{"compound": "excess helium atom in a-Ta₃₆Si₁₄N₅₀", "system": "averaged over the simulated samples", "method": "r²SCAN", "remark": "not checked against measurements; a cell of the glass isn't fully settled; the settled glass's own saddles weren't calculated, which makes the barrier unsure; a learned potential made the glass", "zero-point correction to the activation energy of permeation (from He gas) [eV]": 0.10}